DFT results

- monoclinic Mn2HfMg3N6 (C2/m, #12): DFT-PBEsol (remark: not the ground state) mean atomic volume 9.7 Å³/atom
- orthorhombic ordered Sn0.5Si0.5O2(010) surface (Cmmm, #65), t_film = 12.9 Å: DFT-PBEsol electron affinity χ 5.77 eV
- triclinic SnK2SeTe (P-1, #2): PBEsol+D3(BJ) computed maximum gap around the Fermi energy 0.815 eV, computed highest occupied to lowest unoccupied eigenvalue gap 0.815 eV
- monoclinic AlPS4 (C2/m, #12), neutral interstitial phosphorus (P_{i}), pure-element reservoirs, 48-atom supercell: PBEsol+D3(BJ) (remark: doubtful: it includes the strain energy of another functional's geometry) defect formation enthalpy ΔHf 2.08 eV
- cubic CoTi2 (Fd-3m, #227), substitutional zirconium on the titanium site (ZrTi) (6-fold site), 1 in every 16 substituted: DFT-r2SCAN lattice constant a 11.25 Å, average nearest-neighbor distance at the 6-coordinate dopant site 2.607 Å, ΔV_atom/V_atom 2.149 %
- tetragonal Co4LaB4(001) surface (P4_2/n, #86), t_film = 3.8 Å: DFT-PBEsol surface energy γ 2.78 J/m2
- hexagonal InAuHf(11-20) surface (P-6m2, #187), t_film = 11.7 Å: optB86b-vdW (remark: doubtful: it includes the strain energy of another functional's geometry) surface energy γ 1.43 J/m2
- D022 Pd3Ta (I4/mmm, #139): SCAN+rVV10 mean density of states in a window of roughly ±0.4 eV centred on EF 0.358 states/eV per atom